| Crystal | Space group | Case | Method | Remark | Result |
|---|---|---|---|---|---|
| cubic perovskite cesium cadmium fluoride | Pm-3m | -1.6% equibiaxial strain in (001) | PET-OMAD-S+D3(BJ) (machine-learned potential) | - | energy relative to the unstrained cell 3.947 meV/atom; mean in-plane stress, positive in tension -2.349 GPa |
| In3GaAs4 | R3m | +0.8% biaxial strain in the (0001) plane | r2SCAN | - | energy relative to the unstrained cell 1.329 meV/atom; mean in-plane stress, positive in tension 0.973 GPa |
| Bi₃Te₂Se | P3m1 | biaxially strained by -2.4% in the (0001) plane, cell otherwise fixed | GFN1-xTB (tight binding) | - | energy relative to the unstrained cell 16.42 meV/atom; mean in-plane stress, positive in tension -3.923 GPa |
| HfSnS2Se2 | Pm | +1% uniaxial strain along [001] | PBE+D3(BJ) | - | energy relative to the unstrained cell 0.661 meV/atom; uniaxial stress, positive in tension 0.915 GPa |
| rhombohedral KNbO3 | R3m | +1% uniaxial strain along [11-20] | PBEsol | - | energy relative to the unstrained cell 0.479 meV/atom; uniaxial stress, positive in tension 1.445 GPa |
| MoWSe₄ | Pmma | biaxially strained by +2% in the (100) plane, cell otherwise fixed | GFN1-xTB (tight binding) | - | energy relative to the unstrained cell 8.427 meV/atom; mean in-plane stress, positive in tension 3.353 GPa |
| tetragonal silver iodide | P4/nmm | +3% equibiaxial strain in (001) | PBE+D3(BJ) | - | energy relative to the unstrained cell 2.923 meV/atom; mean in-plane stress, positive in tension 0.501 GPa |
| chalcopyrite CuInSe2 | I-42d | +1.5% biaxial strain in the (001) plane, other dimensions held | SevenNet-0 (machine-learned potential) | - | energy relative to the unstrained cell 3.500 meV/atom; mean in-plane stress, positive in tension 1.421 GPa |
| gallium vanadate | Pmc2₁ | -1% equibiaxial strain in (001) | PET-MAD-S 1.6 (machine-learned potential) | - | energy relative to the unstrained cell 1.832 meV/atom; mean in-plane stress, positive in tension -2.728 GPa |
| CdAgMg₂ | Fm-3m | uniaxial strain ε = +1% along [111] | PET-MAD-S 1.6 (machine-learned potential) | - | energy relative to the unstrained cell 0.695 meV/atom; uniaxial stress, positive in tension 1.159 GPa |
| Al3InN4 | Cm | -1.5% uniaxial strain along [010] | PBEsol | - | energy relative to the unstrained cell 2.251 meV/atom; uniaxial stress, positive in tension -4.059 GPa |
| Ga₄TeSe₂S | R3m | uniaxial strain ε = -1.5% along [11-20] | PET-MAD-S 1.6+D3(BJ) (machine-learned potential) | - | energy relative to the unstrained cell 1.487 meV/atom; uniaxial stress, positive in tension -1.318 GPa |
| tin ditelluride | Fd-3m | +3% equibiaxial strain in (001) | PBE | doubtful: it includes the strain energy of another functional's geometry | energy relative to the unstrained cell -9.084 meV/atom |
| Zn₃MgTe₄ | Amm2 | -0.75% equibiaxial strain in (001) | PBEsol | - | energy relative to the unstrained cell 0.773 meV/atom; mean in-plane stress, positive in tension -0.377 GPa |
| Pb₄SeSTe₂ | P4/mmm | strained +3% in shear between [001] and [110] | PBEsol | - | energy relative to the unstrained cell 1.050 meV/atom; shear stress 0.408 GPa |
| Zn₃Cd₅SSe₇ | R3m | -1.2% equibiaxial strain in (0001) | Stillinger-Weber (force field) | - | energy relative to the unstrained cell 3.006 meV/atom; mean in-plane stress, positive in tension -1.599 GPa |